Computed values

1. vapor-phase abstraction reaction of WCl₆ with hydrogen atoms producing WCl₅ and HCl: ωB97X-D3(BJ) activation entropy at 298 K and 1 bar (from separated reactants, doublet path) -70.8 J/(mol K), zero-point contribution to the activation enthalpy (from separated reactants, doublet path) 2.5 kJ/mol
2. Al(CH₃)₂Cl + HCl → Al(CH₃)Cl₂ + CH₄ (gas-phase protonolysis): ωB97X-D3(BJ) activation entropy at 298 K and 1 bar (from separated reactants, singlet path) -142.8 J/(mol K), zero-point contribution to the activation enthalpy (from separated reactants, singlet path) 2.1 kJ/mol
3. the gas-phase protolysis NiCp2 + N2H4 → Ni(NH2NH)Cp + CpH: ωB97X-D3(BJ) activation entropy at 298 K and 1 bar (from separated reactants, triplet path) -141.1 J/(mol K), zero-point contribution to the activation enthalpy (from separated reactants, triplet path) -6.9 kJ/mol
4. gas-phase reaction Ru(EtCp)(dmpd) + Si(NH2)4 → Ru(NHSi(NH2)3)(EtCp) + Hdmpd, second reactant: a molecular model of an amino group; surface modeled: silicon nitride; Hdmpd: 2,4-dimethyl-1,3-pentadiene, dmpd: 2,4-dimethylpentadienyl: ωB97X-D3(BJ) activation entropy at 298 K and 1 bar (from separated reactants, singlet path) -186.5 J/(mol K), zero-point contribution to the activation enthalpy (from separated reactants, singlet path) -9.0 kJ/mol
5. gas-phase reaction Hf(CH3O)3Cp + cyclo[OSiH2OSiH2OSiH2] → Hf(OSiH2OSiH2OSiH2(cyclo[CHCHCHCHCH]))(CH3O)3, second reactant: a molecular model of a siloxane ring of three Si; surface modeled: silica: ωB97X-D3(BJ) activation entropy at 298 K and 1 bar (from separated reactants, singlet path) -203.6 J/(mol K), zero-point contribution to the activation enthalpy (from separated reactants, singlet path) 2.2 kJ/mol
6. MoO₂Cl₂ + HI → MoO₂ClI + HCl (gas-phase protonolysis): ωB97X-D3(BJ) activation entropy at 298 K and 1 bar (from separated reactants, singlet path) -144.7 J/(mol K), zero-point contribution to the activation enthalpy (from separated reactants, singlet path) -2.2 kJ/mol
7. the gas-phase oxidative addition Rh(acac)(CO) + H2O → RhH(acac)(OH)(CO), acac: acetylacetonate: ωB97X-D3(BJ) activation entropy at 298 K and 1 bar (from separated reactants, singlet path) -154.0 J/(mol K), zero-point contribution to the activation enthalpy (from separated reactants, singlet path) 0.0 kJ/mol
8. gas-phase silylation ScCp3 + SiH4 → Sc(SiH3)Cp2 + CpH: ωB97X-D3(BJ) activation entropy at 298 K and 1 bar (from separated reactants, singlet path) -140.5 J/(mol K), zero-point contribution to the activation enthalpy (from separated reactants, singlet path) 0.5 kJ/mol
9. gas-phase reaction H2O + SiCl(OSiH3)3 → HCl + Si(OH)(OSiH3)3, second reactant: a molecular model of a chloride; surface modeled: silica: ωB97X-D3(BJ) activation entropy at 298 K and 1 bar (from separated reactants, singlet path) -192.0 J/(mol K), zero-point contribution to the activation enthalpy (from separated reactants, singlet path) 12.1 kJ/mol
10. the gas-phase oxidative addition Mo(CO)5 + CH3OH → MoH(CH3O)(CO)5: ωB97X-D3(BJ) activation entropy at 298 K and 1 bar (from separated reactants, singlet path) -151.3 J/(mol K), zero-point contribution to the activation enthalpy (from separated reactants, singlet path) -10.7 kJ/mol
11. gas-phase reaction Hf(CH3CH(CH3)O)4 + SiH3OH → Hf(CH3CH(CH3)O)3(OSiH3) + CH3CH(CH3)OH, second reactant: a molecular model of a lone silanol, in its smallest model; surface modeled: silica: ωB97X-D3(BJ) activation entropy at 298 K and 1 bar (from separated reactants, singlet path) -217.8 J/(mol K), zero-point contribution to the activation enthalpy (from separated reactants, singlet path) -0.2 kJ/mol
12. gas-phase oxidative addition of NH₃ to IrCl₃ to form IrH(NH₂)Cl₃: ωB97X-D3(BJ) (remark: spin-contaminated) activation entropy at 298 K and 1 bar (from separated reactants, singlet path) -168.0 J/(mol K), zero-point contribution to the activation enthalpy (from separated reactants, singlet path) -2.8 kJ/mol